Relaxed structures from a DFT study of these cases:
- the etch step (*Ge)(*Si)(*SiH)GeH + Cl2(g) → (*Ge)(*SiH)GeHCl + *SiCl (Cl2 breaking the Ge-Si back bond) on Si0.5Ge0.5(100)-(2×1), with one H on each dimer atom
- the etch step Cl2(g) → Cl (on a further Ge) + Cl (on a further Si), with the surface's Si-Ge parted (the first reaction of Cl2 near the Ge-Si back bond of (*Ge)(*Si)(*SiH)GeH) on Si0.5Ge0.5(100)-(2×1), with one H on each dimer atom

They can include metastable forms, forms that only their symmetry keeps from distorting, and reference structures, such as a clean host or a free molecule. Many lattices were held, and may come from another functional. Learned potentials proposed many of the starting structures, and made any amorphous part.

A slab (2 Cl, 28 Ge, 24 H and 28 Si atoms), relaxed in r2SCAN+rVV10 with the first 32 atoms held:
82
Lattice="11.0667 0 0 0 11.0667 0 0 0 27.5" pbc="T T F"
H 3.598 0.842 6.015
H 9.121 0.841 6.005
H 4.704 1.916 6.021
H 10.257 1.954 6.036
H 0.807 3.582 6.037
H 6.372 3.599 6.017
H 1.93 4.685 6.029
H 7.483 4.721 6.046
H 9.133 6.326 6.044
H 3.584 6.371 6
H 4.724 7.489 6.036
H 10.237 7.505 6.044
H 0.831 9.102 6.049
H 6.342 9.119 6.042
H 1.928 10.234 6.017
H 7.467 10.225 6.018
Ge 2.767 0 6.959
Ge 8.3 0 6.959
Si 0 2.767 6.959
Ge 5.533 2.767 6.959
Ge 2.767 5.533 6.959
Si 8.3 5.533 6.959
Si 0 8.3 6.959
Si 5.533 8.3 6.959
Si 1.383 1.383 8.343
Ge 6.917 1.383 8.343
Si 4.15 4.15 8.343
Ge 9.683 4.15 8.343
Si 1.383 6.917 8.343
Si 6.917 6.917 8.343
Ge 4.15 9.683 8.343
Ge 9.683 9.683 8.343
Si 2.722 2.808 9.673
Si 0.054 5.511 9.705
Ge 5.533 5.535 9.725
Ge 2.753 8.28 9.746
Si 8.255 8.301 9.69
Si 5.548 11.047 9.719
Ge -0.001 0.045 9.765
Ge 8.335 2.74 9.791
Ge 4.111 1.383 10.991
Ge 9.666 6.899 10.989
Si 1.366 4.122 11.137
Si 6.939 4.169 11.064
Si 1.397 9.703 11.067
Si 9.719 1.399 11.238
Ge 4.162 6.919 11.232
Ge 6.901 9.664 11.176
Ge 5.539 2.774 12.365
Si 8.278 5.546 12.365
Ge 11.054 8.322 12.371
Si 2.764 11.056 12.373
Si 0.041 2.762 12.59
Ge 2.719 5.494 12.623
Ge 8.343 11.054 12.64
Si 5.534 8.305 12.658
Si 1.451 1.283 13.844
Ge 6.836 1.438 13.935
Ge 4.239 4.093 13.947
Ge 9.635 4.24 13.859
Si 6.992 6.84 13.854
Ge 1.287 6.991 13.948
Si 9.783 9.606 13.919
Si 4.078 9.776 13.854
Si 5.011 0.45 15.118
Ge 3.28 2.177 15.135
Si 6.074 5.083 15.129
Ge 8.8 7.785 15.137
Si 0.495 10.589 15.092
Ge 7.782 3.323 15.172
Si 10.524 6.049 15.153
Ge 2.263 8.884 15.15
H 5.372 0.052 16.507
H 5.716 5.495 16.518
H 10.857 5.644 16.549
H 0.104 10.989 16.472
H 2.87 2.546 16.597
H 8.196 2.973 16.62
H 8.367 8.158 16.572
H 2.662 8.542 16.595
Cl 2.543 0.755 18.009
Cl 2.058 10.329 19.29

A slab (2 Cl, 28 Ge, 24 H and 28 Si atoms), relaxed in r2SCAN+rVV10 with the first 32 atoms held:
82
Lattice="11.0667 0 0 0 11.0667 0 0 0 27.5" pbc="T T F"
H 3.598 0.842 6.015
H 9.121 0.841 6.005
H 4.704 1.916 6.021
H 10.257 1.954 6.036
H 0.807 3.582 6.037
H 6.372 3.599 6.017
H 1.93 4.685 6.029
H 7.483 4.721 6.046
H 9.133 6.326 6.044
H 3.584 6.371 6
H 4.724 7.489 6.036
H 10.237 7.505 6.044
H 0.831 9.102 6.049
H 6.342 9.119 6.042
H 1.928 10.234 6.017
H 7.467 10.225 6.018
Ge 2.767 0 6.959
Ge 8.3 0 6.959
Si 0 2.767 6.959
Ge 5.533 2.767 6.959
Ge 2.767 5.533 6.959
Si 8.3 5.533 6.959
Si 0 8.3 6.959
Si 5.533 8.3 6.959
Si 1.383 1.383 8.343
Ge 6.917 1.383 8.343
Si 4.15 4.15 8.343
Ge 9.683 4.15 8.343
Si 1.383 6.917 8.343
Si 6.917 6.917 8.343
Ge 4.15 9.683 8.343
Ge 9.683 9.683 8.343
Si 2.722 2.81 9.678
Si 0.052 5.514 9.703
Ge 5.545 5.508 9.723
Ge 2.748 8.299 9.743
Si 8.253 8.303 9.693
Si 5.555 11.041 9.723
Ge 0.023 0.036 9.765
Ge 8.311 2.747 9.784
Ge 4.117 1.381 10.991
Ge 9.663 6.899 10.991
Si 1.365 4.132 11.135
Si 6.907 4.128 11.115
Si 1.432 9.728 11.113
Si 9.71 1.396 11.177
Ge 4.169 6.921 11.169
Ge 6.909 9.667 11.192
Si 2.817 0.033 12.444
Si 8.272 5.532 12.364
Ge 11.058 8.331 12.369
Ge 5.492 2.721 12.454
Si 11.058 2.759 12.53
Ge 8.374 0.021 12.618
Ge 2.739 5.535 12.578
Si 5.514 8.268 12.622
Si 1.375 1.303 13.806
Si 6.987 6.828 13.841
Ge 9.63 4.232 13.855
Ge 1.295 6.995 13.93
Si 9.785 9.613 13.912
Si 4.098 9.725 13.882
Ge 6.88 1.43 13.988
Ge 4.211 4.146 13.954
H 6.92 9.638 14.893
Si 6.069 5.092 15.147
Si 10.536 6.044 15.134
Ge 8.807 7.773 15.116
Si 0.496 10.596 15.096
Si 5.861 10.66 15.128
Ge 2.543 2.871 15.179
Ge 7.788 3.338 15.209
Ge 2.255 8.879 15.162
H 1.528 3.85 15.817
H 5.717 5.518 16.531
H 10.874 5.643 16.529
H 0.145 11.02 16.481
H 8.378 8.141 16.552
H 2.636 8.53 16.609
H 8.208 2.999 16.655
Cl 3.408 1.825 16.886
Cl 5.761 10.651 17.185

A slab (2 Cl, 28 Ge, 24 H and 28 Si atoms), relaxed in r2SCAN+rVV10 with the first 32 atoms held:
82
Lattice="11.0667 0 0 0 11.0667 0 0 0 27.5" pbc="T T F"
H 3.598 0.842 6.015
H 9.121 0.841 6.005
H 4.704 1.916 6.021
H 10.257 1.954 6.036
H 0.807 3.582 6.037
H 6.372 3.599 6.017
H 1.93 4.685 6.029
H 7.483 4.721 6.046
H 9.133 6.326 6.044
H 3.584 6.371 6
H 4.724 7.489 6.036
H 10.237 7.505 6.044
H 0.831 9.102 6.049
H 6.342 9.119 6.042
H 1.928 10.234 6.017
H 7.467 10.225 6.018
Ge 2.767 0 6.959
Ge 8.3 0 6.959
Si 0 2.767 6.959
Ge 5.533 2.767 6.959
Ge 2.767 5.533 6.959
Si 8.3 5.533 6.959
Si 0 8.3 6.959
Si 5.533 8.3 6.959
Si 1.383 1.383 8.343
Ge 6.917 1.383 8.343
Si 4.15 4.15 8.343
Ge 9.683 4.15 8.343
Si 1.383 6.917 8.343
Si 6.917 6.917 8.343
Ge 4.15 9.683 8.343
Ge 9.683 9.683 8.343
Si 2.723 2.808 9.671
Si 0.054 5.512 9.705
Ge 5.534 5.534 9.727
Ge 2.756 8.279 9.746
Si 8.256 8.301 9.689
Si 5.55 11.045 9.719
Ge 11.065 0.046 9.764
Ge 8.333 2.742 9.793
Ge 4.118 1.388 10.985
Ge 9.662 6.898 10.991
Si 1.367 4.123 11.134
Si 6.936 4.168 11.071
Si 1.401 9.706 11.062
Si 9.717 1.399 11.237
Ge 4.165 6.921 11.231
Ge 6.906 9.662 11.177
Ge 5.535 2.776 12.371
Si 8.274 5.548 12.373
Ge 11.052 8.331 12.366
Si 2.772 11.06 12.363
Si 0.039 2.765 12.584
Ge 2.736 5.48 12.616
Ge 8.34 11.058 12.643
Si 5.543 8.301 12.659
Si 1.462 1.292 13.827
Si 4.094 9.783 13.842
Ge 6.826 1.435 13.94
Ge 9.632 4.235 13.862
Si 6.988 6.836 13.872
Ge 1.279 6.962 13.919
Si 9.777 9.607 13.923
Ge 4.23 4.074 13.963
Si 4.996 0.455 15.133
Si 6.067 5.073 15.139
Ge 8.802 7.786 15.146
Ge 2.247 8.882 15.066
Si 0.495 10.608 15.075
Ge 3.258 2.177 15.165
Ge 7.777 3.317 15.172
Si 10.523 6.047 15.152
H 5.357 0.041 16.518
H 5.725 5.456 16.536
H 10.881 5.65 16.543
H 0.178 10.995 16.48
H 2.82 2.52 16.606
H 8.191 2.967 16.62
H 8.387 8.17 16.58
H 2.622 8.532 16.554
Cl 4.366 8.127 17.421
Cl 6.046 7.704 18.546

A slab (2 Cl, 28 Ge, 24 H and 28 Si atoms), relaxed in r2SCAN+rVV10 with the first 32 atoms held:
82
Lattice="11.0667 0 0 0 11.0667 0 0 0 27.5" pbc="T T F"
H 3.598 0.842 6.015
H 9.121 0.841 6.005
H 4.704 1.916 6.021
H 10.257 1.954 6.036
H 0.807 3.582 6.037
H 6.372 3.599 6.017
H 1.93 4.685 6.029
H 7.483 4.721 6.046
H 9.133 6.326 6.044
H 3.584 6.371 6
H 4.724 7.489 6.036
H 10.237 7.505 6.044
H 0.831 9.102 6.049
H 6.342 9.119 6.042
H 1.928 10.234 6.017
H 7.467 10.225 6.018
Ge 2.767 0 6.959
Ge 8.3 0 6.959
Si 0 2.767 6.959
Ge 5.533 2.767 6.959
Ge 2.767 5.533 6.959
Si 8.3 5.533 6.959
Si 0 8.3 6.959
Si 5.533 8.3 6.959
Si 1.383 1.383 8.343
Ge 6.917 1.383 8.343
Si 4.15 4.15 8.343
Ge 9.683 4.15 8.343
Si 1.383 6.917 8.343
Si 6.917 6.917 8.343
Ge 4.15 9.683 8.343
Ge 9.683 9.683 8.343
Si 2.723 2.807 9.673
Si 0.053 5.512 9.704
Ge 5.532 5.535 9.725
Ge 2.755 8.28 9.746
Si 8.255 8.301 9.689
Si 5.549 11.046 9.718
Ge 0 0.045 9.765
Ge 8.333 2.741 9.792
Ge 4.112 1.381 10.99
Ge 9.666 6.9 10.99
Si 1.366 4.125 11.134
Si 6.935 4.168 11.067
Si 1.399 9.704 11.066
Si 9.717 1.398 11.236
Ge 4.163 6.921 11.231
Ge 6.903 9.662 11.177
Ge 5.535 2.774 12.368
Si 8.278 5.547 12.366
Ge 11.053 8.325 12.371
Si 2.771 11.051 12.373
Si 0.042 2.761 12.583
Ge 2.723 5.494 12.619
Ge 8.342 11.053 12.641
Si 5.534 8.306 12.661
Si 1.455 1.283 13.83
Ge 6.825 1.429 13.935
Ge 9.64 4.239 13.856
Si 6.994 6.844 13.859
Ge 1.287 6.988 13.94
Si 9.781 9.606 13.924
Si 4.08 9.772 13.862
Ge 4.21 4.069 13.952
Si 4.997 0.452 15.129
Si 6.075 5.056 15.086
Ge 8.804 7.782 15.144
Ge 2.259 8.879 15.146
Si 0.503 10.594 15.082
Ge 3.255 2.17 15.163
Ge 7.791 3.307 15.163
Si 10.529 6.047 15.151
H 5.363 0.051 16.516
H 5.736 5.421 16.512
H 10.87 5.642 16.545
H 0.152 11.012 16.471
H 2.828 2.527 16.605
H 8.181 2.983 16.623
H 8.379 8.158 16.578
H 2.63 8.542 16.596
Cl 5.325 7.293 17.453
Cl 4.928 8.931 18.593

A slab (2 Cl, 28 Ge, 24 H and 28 Si atoms), relaxed in r2SCAN+rVV10 with the first 32 atoms held:
82
Lattice="11.0667 0 0 0 11.0667 0 0 0 27.5" pbc="T T F"
H 3.598 0.842 6.015
H 9.121 0.841 6.005
H 4.704 1.916 6.021
H 10.257 1.954 6.036
H 0.807 3.582 6.037
H 6.372 3.599 6.017
H 1.93 4.685 6.029
H 7.483 4.721 6.046
H 9.133 6.326 6.044
H 3.584 6.371 6
H 4.724 7.489 6.036
H 10.237 7.505 6.044
H 0.831 9.102 6.049
H 6.342 9.119 6.042
H 1.928 10.234 6.017
H 7.467 10.225 6.018
Ge 2.767 0 6.959
Ge 8.3 0 6.959
Si 0 2.767 6.959
Ge 5.533 2.767 6.959
Ge 2.767 5.533 6.959
Si 8.3 5.533 6.959
Si 0 8.3 6.959
Si 5.533 8.3 6.959
Si 1.383 1.383 8.343
Ge 6.917 1.383 8.343
Si 4.15 4.15 8.343
Ge 9.683 4.15 8.343
Si 1.383 6.917 8.343
Si 6.917 6.917 8.343
Ge 4.15 9.683 8.343
Ge 9.683 9.683 8.343
Si 2.723 2.807 9.673
Si 0.054 5.512 9.704
Ge 5.533 5.535 9.726
Ge 2.755 8.28 9.747
Si 8.255 8.301 9.689
Si 5.55 11.046 9.718
Ge 0 0.045 9.765
Ge 8.333 2.741 9.792
Ge 4.113 1.381 10.99
Ge 9.666 6.901 10.99
Si 1.368 4.125 11.134
Si 6.935 4.167 11.067
Si 1.399 9.704 11.066
Si 9.717 1.398 11.236
Ge 4.163 6.921 11.232
Ge 6.904 9.662 11.177
Ge 5.534 2.775 12.368
Si 8.278 5.547 12.366
Ge 11.053 8.325 12.372
Si 2.771 11.051 12.372
Si 0.043 2.761 12.582
Ge 2.724 5.493 12.62
Ge 8.343 11.053 12.642
Si 5.535 8.306 12.661
Si 1.456 1.283 13.83
Ge 6.826 1.43 13.934
Ge 9.641 4.239 13.854
Si 6.994 6.844 13.858
Ge 1.287 6.987 13.94
Si 9.782 9.607 13.925
Si 4.08 9.772 13.861
Ge 4.212 4.069 13.954
Si 4.999 0.451 15.128
Si 6.077 5.057 15.088
Ge 8.804 7.783 15.143
Ge 2.259 8.879 15.143
Si 0.505 10.594 15.081
Ge 3.256 2.169 15.164
Ge 7.793 3.307 15.162
Si 10.529 6.047 15.15
H 5.363 0.049 16.515
H 5.742 5.421 16.514
H 10.869 5.642 16.545
H 0.158 11.01 16.472
H 2.83 2.524 16.606
H 8.183 2.983 16.622
H 8.378 8.156 16.578
H 2.627 8.543 16.595
Cl 5.288 7.312 17.468
Cl 4.854 8.928 18.62

A slab (2 Cl, 28 Ge, 24 H and 28 Si atoms), relaxed in r2SCAN+rVV10 with the first 32 atoms held:
82
Lattice="11.0667 0 0 0 11.0667 0 0 0 25" pbc="T T F"
H 3.598 0.842 6.015
H 9.121 0.841 6.005
H 4.704 1.916 6.021
H 10.257 1.954 6.036
H 0.807 3.582 6.037
H 6.372 3.599 6.016
H 1.93 4.685 6.029
H 7.483 4.721 6.046
H 9.133 6.326 6.044
H 3.584 6.371 6
H 4.724 7.489 6.036
H 10.237 7.505 6.044
H 0.831 9.102 6.049
H 6.342 9.119 6.042
H 1.928 10.234 6.016
H 7.467 10.225 6.018
Ge 2.767 0 6.959
Ge 8.3 0 6.959
Si 0 2.767 6.959
Ge 5.533 2.767 6.959
Ge 2.767 5.533 6.959
Si 8.3 5.533 6.959
Si 0 8.3 6.959
Si 5.533 8.3 6.959
Si 1.383 1.383 8.343
Ge 6.917 1.383 8.343
Si 4.15 4.15 8.343
Ge 9.683 4.15 8.343
Si 1.383 6.917 8.343
Si 6.917 6.917 8.343
Ge 4.15 9.683 8.343
Ge 9.683 9.683 8.343
Si 2.724 2.797 9.723
Si 0.066 5.511 9.713
Ge 5.513 5.544 9.724
Ge 2.743 8.279 9.747
Si 8.304 8.279 9.656
Si 5.522 11.063 9.702
Ge 0.002 0.044 9.773
Ge 8.328 2.744 9.785
Si 6.906 4.155 11.047
Ge 9.687 6.891 11.012
Ge 6.96 9.694 11.029
Ge 4.074 1.31 11.079
Si 1.374 9.674 11.086
Si 9.729 1.42 11.229
Si 1.384 4.175 11.191
Ge 4.148 6.94 11.241
Si 8.286 5.503 12.331
Ge 5.477 2.803 12.372
Ge 11.022 8.356 12.439
Si 5.681 8.323 12.475
Si 2.732 10.904 12.505
Ge 8.267 0.035 12.558
Si 0.068 2.759 12.594
Ge 2.701 5.595 12.748
Ge 9.622 4.206 13.842
Si 6.976 6.808 13.761
Si 4.377 9.717 13.829
Si 1.431 1.245 13.882
Ge 6.81 1.48 13.906
Si 9.615 9.653 13.868
Ge 4.184 4.08 14.002
Ge 1.192 7.102 14.14
Si 5.043 0.472 15.144
Si 6.062 5.09 15.097
Ge 8.688 7.79 15.097
Si 0.07 10.869 15.147
Ge 3.251 2.141 15.198
Ge 7.767 3.331 15.159
Si 10.396 6.035 15.155
Cl 4.136 8.102 15.19
Ge 1.115 8.89 15.999
H 10.498 0.505 16.299
H 5.453 0.043 16.508
H 5.769 5.555 16.482
H 8.206 8.17 16.513
H 8.176 2.964 16.603
H 10.673 5.637 16.564
H 2.846 2.466 16.651
H 0.061 8.24 16.928
Cl 2.542 9.561 17.529
